Calculated properties

According to r2SCAN, an SnS-type monolayer of Ge2STe (Ge and S above, Ge and Te below) (relaxed from a polar start) (remark: not checked against measurements; the polarization's branch is taken from another method; another form is lower than the polar one) has a 2D polarization (in-plane) of 490 pC/m and a cation effective charge over the full polar displacement of 4.5 e.